At the HSE03+SOC level, NaBiSn2O6 (space group R3) shows a CBM effective mass of 0.66 m0.
At the SCAN level, HfLiNO (space group Pmmn, no. 59) shows a CBM effective mass of 0.59 m0.